First-principles data

| compound | case | theory | remark | initial-state O 1s core-level shift (CLS) from the mean O binding energy in the defect-free film [eV] | change in the atom's initial-state O 1s binding energy on introducing the defect [eV] |
|---|---|---|---|---|---|
| amorphous InGaZnO4 of low density (5.24 g/cm³) | O atom (bonded to 1 In, 1 Ga and 1 Zn; 3.82 Å from the defect) at interstitial H (charge -1; as H on metal; nearest metals Ga at 1.5 Å, Zn at 2.7 Å, Ga at 2.8 Å, Ga at 3.0 Å and In at 3.0 Å) | r2SCAN | not checked against measurements; a learned potential made the glass; usually not the lowest form at this charge; without the cell's charged background, about 0.2 eV higher per unit of positive charge; with the core hole its sign may differ | -0.20 | -0.09 |